Simulation summary

Pu3TeCl7 (space group P3m1) by r2SCAN+rVV10 => m$_{e}$* in the ab plane 26 mₑ, m$_{e}$*[001] 41 mₑ
Rb2BaUSe4 (space group P2/m) by r2SCAN+rVV10 => m$_{e}$* (2° from [100]) 1.9 mₑ, b-axis electron effective mass 2.0 mₑ
C20H16Cu2N4O21V8 (space group P-1) by r2SCAN+rVV10 => electron effective mass along an axis tilted 14 degrees from [1$\bar{1}$0] 21 mₑ
Tl2(SeH)Cl (space group P21/m) by r2SCAN+rVV10 => m$_{e}$* at 16° from the (100) plane normal 0.28 mₑ, electron mass transverse to that direction 0.33 mₑ
Li7CmO6 (space group P1) by r2SCAN meta-GGA => m$_{e}$* at 4° from c 2.9 mₑ, m$_{e}$* at 25° from the (010) plane normal 8.2 mₑ, electron effective mass along an axis tilted 17 degrees from [11$\bar{1}$] 25 mₑ
Cs$_{2}$NbCl$_{4}$F$_{2}$ (space group I4/mmm, #139) by r2SCAN+rVV10 => m$_{e}$* in the ab plane 24 mₑ, m$_{e}$*[001] 13 mₑ
CaAgVO$_{4}$ (space group P2$_{1}$/m, #11) by r2SCAN meta-GGA => b-axis electron effective mass 3.4 mₑ, electron mass 11° off the ab-plane normal 6.7 mₑ, m$_{e}$* (11° from [100]) 13 mₑ
paramontroseite VO$_{2}$ by r2SCAN+U => b-axis electron effective mass 2.0 mₑ, electron effective mass along a 2.3 mₑ, m$_{e}$*[001] 19 mₑ
Ba$_{2}$MnPtO$_{6}$ (space group P$\bar{3}$m1, #164) by r2SCAN+U => m$_{e}$* in the ab plane 3.9 mₑ, m$_{e}$*[001] 3.8 mₑ
ZnInAlS$_{4}$ (space group I$\bar{4}$, #82) by r2SCAN meta-GGA => m$_{e}$* in the ab plane 0.26 mₑ, m$_{e}$*[001] 0.37 mₑ
CaPt$_{4}$P$_{6}$ (space group C2/c, #15) by r2SCAN meta-GGA => electron effective mass along [101] 0.22 mₑ, b-axis electron effective mass 0.42 mₑ, electron effective mass along an axis tilted 18 degrees from [10$\bar{1}$] 0.63 mₑ
Li$_{2}$CaHfCl$_{8}$ (space group P$\bar{1}$, #2) by r2SCAN+rVV10 => m$_{e}$*[001] 0.96 mₑ, m$_{e}$* at 15° from the (010) plane normal 2.9 mₑ, m$_{e}$* at 3° from the (100) plane normal 45 mₑ
C$_{8}$H$_{24}$AlGe$_{2}$P (space group P$\bar{1}$, #2) by r2SCAN+rVV10 => effective electron mass along a direction 13° from [010] 3.7 mₑ, electron effective mass along an axis tilted 17 degrees from [10$\bar{1}$] 7.2 mₑ, electron effective mass along an axis tilted 15 degrees from [101] 9.2 mₑ
O3-type NaCrS$_{2}$ (space group R$\bar{3}$m, #166) by r2SCAN meta-GGA => m$_{e}$* in the ab plane 0.65 mₑ, m$_{e}$*[001] 1.2 mₑ
RbKMnO$_{4}$ (space group Pnma, #62) by r2SCAN+U => b-axis electron effective mass 3.3 mₑ, electron effective mass along a 3.9 mₑ, m$_{e}$*[001] 7.7 mₑ
NaLiMn(CO3)(PO4) (space group P21) by r2SCAN+U => b-axis electron effective mass 0.51 mₑ, m$_{e}$*[001] 17 mₑ, electron effective mass m* parallel to the reciprocal axis a* 43 mₑ
Li$_{7}$Sr$_{2}$CuN$_{4}$ (space group Imm2, #44) by r2SCAN meta-GGA => electron effective mass along a 0.20 mₑ, b-axis electron effective mass 0.34 mₑ
C$_{5}$H$_{5}$ClCuN$_{3}$O$_{2}$ (space group P2$_{1}$/c, #14) by r2SCAN+rVV10 => b-axis electron effective mass 2.1 mₑ, electron effective mass along an axis tilted 17 degrees from [10$\bar{1}$] 8.4 mₑ, m$_{e}$* at 32° from the (100) plane normal 25 mₑ
Sb(SeO$_{3}$)F (space group P2$_{1}$/m, #11) by r2SCAN+rVV10 => b-axis electron effective mass 0.60 mₑ, electron mass 5° off the ab-plane normal 0.77 mₑ, m$_{e}$* (5° from [100]) 2.9 mₑ
RbVS3 (space group Cmc21) by r2SCAN+rVV10 => electron effective mass along a 1.1 mₑ, m$_{e}$*[001] 4.3 mₑ
NaPbRhF6 (space group P42nm) by r2SCAN meta-GGA => m$_{e}$* in the ab plane 3.9 mₑ, m$_{e}$*[001] 14 mₑ
Na$_{2}$GeAs$_{2}$ (space group Ibam, #72) by r2SCAN+rVV10 => b-axis electron effective mass 0.46 mₑ, electron effective mass along a 0.48 mₑ, m$_{e}$*[001] 1.8 mₑ
Fr2Hf(BO3)2 (space group R-3m) by r2SCAN meta-GGA => m$_{e}$* in the ab plane 0.50 mₑ, m$_{e}$*[001] 0.45 mₑ
X1-Gd$_{2}$SiO$_{5}$ by r2SCAN meta-GGA => m$_{e}$*[001] 23 mₑ